Within vdW-DF2, MoF₆/Al(111), clean surface (coverage 0.91 per nm², intact) (remark: at best metastable, as a reacted form is lower in r2SCAN+rVV10) is found to have a shortest F_ads–Al_surf bond distance of 1.80 Å.